Simulation summary

| Crystal | Symmetry | Functional | Effective mass of electrons [m_e] |
|---|---|---|---|
| Hf4Pt3NiGe4 | R3m | DFT (LDA) | 1.10 |